First-principles data

| compound | theory | computed bandgap [eV] |
|---|---|---|
| orthorhombic Ta3N5 | HSE06@PBE | 2.41 |